DFT results

TlF (Pm-3m)
functional: r2SCAN meta-GGA
net magnetic moment μ: 0.00 Bohr magnetons per atom